DFT results

[mBJ] PbPSe3 in #14 (remark: doubtful: the k-points may have missed a band edge, or a crossing of bands): electron effective mass = 0.74 m0
[DFT (PBE)] BaTiO3 in C2221, +2.4% biaxial strain in the (001) plane, other dimensions held: electron effective mass = 0.78 m0 [lab value: unstrained BaTiO3 (P4mm): electron mass 6.5 m_e]
[PBE+D3(BJ)] ordered WS0.75Se1.25 in #8, +0.75% biaxial strain parallel to (100) (remark: doubtful): electron effective mass = 0.49 m0
[r2SCAN meta-GGA] Ba2HfPbO6 in #123, +2.4% [001] uniaxial strain, lateral dimensions fixed: electron effective mass = 0.19 m0